First-principles data

compound	symmetry	theory	result
RbMgAsS3	P21/m	r2SCAN+rVV10	me*[010] 0.16 m₀; electron m* at 3° relative to the a axis 2.9 m₀; me* at 3° from the ab-plane normal 38 m₀
monoclinic P2O3	P2_1	r2SCAN+rVV10	electron effective mass at 4° from [10−1] 0.68 m₀; me*[010] 2.3 m₀; electron effective mass at 2° from [101] 5.4 m₀